Calculated properties

1. Zn2MgS2Te (100) surface (Imm2, No. 44), 6.0-Å-thick slab: HSE mean distance to the closest neighbouring atom 2.383 Å, height difference between the highest and lowest nuclei in the film 4.777 Å, separation of the closest pair of atoms 2.308 Å
2. MoNb3CN2 (100) surface (Immm, No. 71), 10.9-Å-thick slab: r²SCAN mean distance to the closest neighbouring atom 2.113 Å, height difference between the highest and lowest nuclei in the film 9.147 Å, separation of the closest pair of atoms 2.006 Å
3. hcp gold (11-20) surface (P63/mmc, No. 194), 4.3-Å-thick slab: r²SCAN mean distance to the closest neighbouring atom 2.784 Å, height difference between the highest and lowest nuclei in the film 2.775 Å, separation of the closest pair of atoms 2.775 Å
4. Cu5Ag4, (001)-oriented film, ≈12-Å-thick layer, film plane {531} in the underlying cubic frame, outermost Ag exchanged for Al: GGA-PBEsol mean distance to the closest neighbouring atom 2.519 Å, separation of the outermost nuclei along the surface normal 10.14 Å, nearest-neighbour separation between a substitutional atom and the host film 2.428 Å
5. Ir4Ti4Zr5 (110) surface (I4/m, No. 87), 14.9-Å-thick slab: r²SCAN mean distance to the closest neighbouring atom 2.634 Å, height difference between the highest and lowest nuclei in the film 14.32 Å, separation of the closest pair of atoms 2.524 Å
6. GaRh3, (111)-oriented film, ~13 Å thick, outermost Ga replaced by In: GGA-PBEsol mean distance to the closest neighbouring atom 2.643 Å, separation of the outermost nuclei along the surface normal 11.71 Å, nearest-neighbour separation between a substitutional atom and the host film 2.719 Å
7. Fe4Al3Si (P4/mmm), (110) surface, 9.9 Å film: GGA-PBEsol mean distance to the closest neighbouring atom 2.402 Å, height difference between the highest and lowest nuclei in the film 8.518 Å, separation of the closest pair of atoms 2.304 Å
8. Hf2Si (dihafnium silicide) (I4/mcm, No. 140), (100) surface plane, 9.8-Å-thick slab: r²SCAN mean distance to the closest neighbouring atom 2.690 Å, height difference between the highest and lowest nuclei in the film 8.317 Å, separation of the closest pair of atoms 2.584 Å
9. ordered GeS0.4Se0.4Te0.2 (11-20) surface (R3m, No. 160), 5.9-Å-thick slab: HSE mean distance to the closest neighbouring atom 2.413 Å, height difference between the highest and lowest nuclei in the film 4.182 Å, separation of the closest pair of atoms 2.179 Å
10. W2MoCo3 (Pmm2), (110) surface, 6.4 Å film: r²SCAN mean distance to the closest neighbouring atom 2.474 Å, height difference between the highest and lowest nuclei in the film 4.260 Å, separation of the closest pair of atoms 2.427 Å
11. InCuY4 (010) surface (P21/m, No. 11), 10.4-Å-thick slab: r²SCAN mean distance to the closest neighbouring atom 2.923 Å, height difference between the highest and lowest nuclei in the film 10.16 Å, separation of the closest pair of atoms 2.743 Å
12. Al5Co4V (110) surface (P4/mmm, No. 123), 7.9-Å-thick slab: r²SCAN mean distance to the closest neighbouring atom 2.414 Å, height difference between the highest and lowest nuclei in the film 6.222 Å, separation of the closest pair of atoms 2.371 Å
13. ordered Hf0.25Zr0.25Ti0.5N (11-20) surface (R-3m, No. 166), 6.2-Å-thick slab: r²SCAN mean distance to the closest neighbouring atom 2.039 Å, height difference between the highest and lowest nuclei in the film 4.585 Å, separation of the closest pair of atoms 1.961 Å
14. NiCoRu2Ge4 (010) surface (Cm, No. 8), 3.7-Å-thick slab: r²SCAN mean distance to the closest neighbouring atom 2.342 Å, height difference between the highest and lowest nuclei in the film 3.153 Å, separation of the closest pair of atoms 2.289 Å
15. Zn3Au3Ca (0001) surface (P63/m, No. 176), 4.2-Å-thick slab: r²SCAN mean distance to the closest neighbouring atom 2.567 Å, height difference between the highest and lowest nuclei in the film 3.184 Å, separation of the closest pair of atoms 2.498 Å
16. TiGeO4 (100) surface (I-4m2, No. 119), 5.6-Å-thick slab: HSE mean distance to the closest neighbouring atom 1.812 Å, height difference between the highest and lowest nuclei in the film 4.474 Å, separation of the closest pair of atoms 1.741 Å
17. ScKSe2 (11-20) surface (R-3m, No. 166), 5.9-Å-thick slab: HSE mean distance to the closest neighbouring atom 2.771 Å, height difference between the highest and lowest nuclei in the film 4.840 Å, separation of the closest pair of atoms 2.535 Å
18. FeCo2Pt (P4mm), (110) surface, 3.7 Å film: GGA-PBEsol mean distance to the closest neighbouring atom 2.364 Å, height difference between the highest and lowest nuclei in the film 1.887 Å, separation of the closest pair of atoms 2.289 Å
19. Cd2ZnBe3Se3Te3 (10-10) surface (P31m, No. 157), 18.3-Å-thick slab: GGA-PBEsol mean distance to the closest neighbouring atom 2.345 Å, height difference between the highest and lowest nuclei in the film 16.56 Å, separation of the closest pair of atoms 2.137 Å
20. orthorhombic palladium disulfide, ultrathin sheet, 2 ML: r²SCAN+rVV10 mean distance to the closest neighbouring atom 2.164 Å, separation of the outermost nuclei along the surface normal 5.050 Å, average layer-to-layer distance 3.760 Å
21. WFe5Si4 (110) surface (P4/mmm, No. 123), 3.8-Å-thick slab: GGA-PBEsol mean distance to the closest neighbouring atom 2.354 Å, height difference between the highest and lowest nuclei in the film 2.362 Å, separation of the closest pair of atoms 2.322 Å
22. NiPt6Mn2 (010) surface (Fmmm, No. 69), 11.3-Å-thick slab: GGA-PBEsol (remark: not the ground state) mean distance to the closest neighbouring atom 2.573 Å, height difference between the highest and lowest nuclei in the film 9.159 Å, separation of the closest pair of atoms 2.531 Å
23. ordered MoS1.25Se0.5Te0.25 (Pm, No. 6), ultrathin sheet, 2 ML: HSE06+D3 mean distance to the closest neighbouring atom 2.423 Å, separation of the outermost nuclei along the surface normal 10.24 Å, average layer-to-layer distance 6.585 Å
24. Bi4AuPd (010) surface (P21/c, No. 14), 6.8-Å-thick slab: r²SCAN mean distance to the closest neighbouring atom 2.723 Å, height difference between the highest and lowest nuclei in the film 4.913 Å, separation of the closest pair of atoms 2.698 Å